DFT results

formula, space group, system, functional, remark, result
F-43m phase of InP with Ga-for-In substitution at 6.25% of the In positions (doping level 1.2×10²¹ cm⁻³), -, "periodically arranged neutral impurities, cell dimensions from r2SCAN+rVV10 for the undoped crystal, no spin-orbit interaction", HSE06 on r2SCAN geometries, not checked against measurements, "rms electron–impurity matrix element times supercell volume at momentum transfer 1.07 Å⁻¹, 0.81 eV from the band edge 28 eV Å³"
monoclinic ZrO2, "P2_1/c, No. 14", "pair made of Sr on the Zr site and N on the O site, charge -1, on the O site with 3 Zr at 2.05 to 2.16 Å, atom: Sr with 6 O at 2.29 to 2.64 Å and 1 N at 2.68 Å, part of the defect", r²SCAN, -, Sr Bader charge q (ground state) 1.60 e
gas-phase reaction MoCp2 + C6H5OH → MoH(OC6H5)Cp2, -, "second reactant: a molecular model of a phenolic hydroxyl; surface modeled: an oxidised carbon mask, or a resist", PBE0-D3(BJ)//ωB97X-D3(BJ), not checked against measurements, Δ_rH(298 K) -103.2 kJ/mol
amorphous In-Zn oxide (In:Zn = 2:1), -, "Zn atom (bonded to 5 O; 3.44 Å from the defect) at an O vacancy with one H 3.8 Å away (charge -1; as H on metal; the missing O was bonded to 3 In and 1 Zn; the metals nearest to the vacant site are Zn at 1.8 Å, In at 1.8 Å, In at 2.2 Å, Zn at 2.9 Å and In at 3.2 Å)", r²SCAN, "such values missed their lab check; a learned potential made the glass; it may ionize in a larger cell; metals trap two of the electrons, and in HSE06 such forms are almost never as stable as charge +1", ⁶⁷Zn quadrupole coupling constant (C_Q) 14.3 MHz; asymmetry parameter η of the electric field gradient tensor 0.88